| Crystal | Space group | System | Functional | Remark | Electron affinity [eV] | measured |
|---|---|---|---|---|---|---|
| CuPt-ordered GaP$_{0.5}$As$_{0.5}$ | - | (11$\bar{2}$0) face, 8.0 Å thick film | HSE06@PBE | - | 3.71 | - |
| Hf3SnSe2S6 | - | sheet | HSE06 hybrid DFT | - | 6.06 | - |
| PbSnSSe | R3m | (11$\bar{2}$0) face, 8.5 Å thick film | HSE06 hybrid DFT | - | 3.36 | - |
| KBiS$_2$ | P4/mmm | (110) face, 17.8 Å thick film | HSE03 | doubtful: the step to a band edge, which was taken from another method's bands, may not hold here | 4.12 | - |
| tetragonal scheelite BiVO$_4$ | - | (001) face, 8.7 Å thick film | PBE+U | - | 4.83 | - |
| Ga$_6$Te$_3$SeS$_2$ | - | V$_{\mathrm{S}}^{0}$ center in a sheet, supercell of 36 atoms | DFT (PBEsol) | doubtful | 4.87 | - |
| MgSnBi2 intermetallic | R3m | (11-20) slab, slab thickness = 9.7 Å | revPBE | - | 4.04 | - |
| ordered Ga$_{0.5}$Al$_{0.5}$N | R3m | (11$\bar{2}$0) face, 4.7 Å thick film | HSE06@PBE | - | 3.62 | - |
| trigonal LiNbO$_3$ | - | (11$\bar{2}$0) face, 7.7 Å thick film | PBE0@PBE | - | 3.25 | LiNbO3 (R3c): electron affinity 1.5 eV |
| hexagonal GaP | - | (10$\bar{1}$0) face, 10.1 Å thick film | PBE+D3(BJ) | - | 3.79 | GaP (cubic, F-43m): electron affinity 4 eV |
| Mo4Se3STe4 | - | sheet | DFT (PBEsol) | doubtful | 4.30 | - |
| GaAl$_2$Sb$_3$ | P3m1 | (11$\bar{2}$0) face, 4.3 Å thick film | r2SCAN meta-GGA | - | 3.67 | - |
| TiSiO$_4$ | Cmmm | (100) face, 6.2 Å thick film | DFT-LDA | - | 4.94 | - |
| MgZn$_3$S$_2$Te$_2$ | P3m1 | (11$\bar{2}$0) face, 6.3 Å thick film | DFT (PBE) | - | 3.41 | - |
| GaAlPSb | P3m1 | (11$\bar{2}$0) face, 16.4 Å thick film | DFT (PBEsol) | - | 4.20 | - |
| CuPt-type In$_{0.5}$Ga$_{0.5}$P | - | (11$\bar{2}$0) face, 4.0 Å thick film | rSCAN | - | 3.66 | - |